Simulation summary

DFT-PBE run on HgPbO3 [R32], +2% biaxial strain in the (0001) plane finished: volume = 15.6 Å³/atom
HSE03 run on LaAgOS [I-4m2], on the lattice of YAgOS finished: calculated smallest direct gap = 1.967 eV
DFT (LDA) run on trigonal Al6 As5 P1 [P3m1, no. 156] finished: volume = 22.1 Å³/atom
DFT (LDA) run on monoclinic Al6 Co1 Nb1 [C2/m, no. 12] finished: energy of formation = -0.27 eV/atom
GFN1-xTB (tight binding) run on trigonal Ge4 Si1 Sn1 [P3m1, no. 156] finished: elastic constant C44 = 27.81 GPa, Poisson's ratio (Hill average) = 0.316, Vickers hardness (empirical estimate) = 4.268 GPa, longitudinal speed of sound in a polycrystal = 4.667 km/s, transverse speed of sound in a polycrystal = 2.422 km/s, elastic Debye temperature = 275.6 K
DFT-r2SCAN run on Cl3 Ga1, free-standing 2D crystal finished: ionization energy = 8.30 eV
r2SCAN+rVV10 run on monoclinic Ir5 Mo7 Pt3 W1 [Pm, no. 6], uniaxially strained by +2% along [001] finished: volume = 15.0 Å³/atom
GFN1-xTB (tight binding) run on monoclinic ordered Sn0.25Si0.25Ge0.5 [Pm, no. 6] finished: volume = 25.2 Å³/atom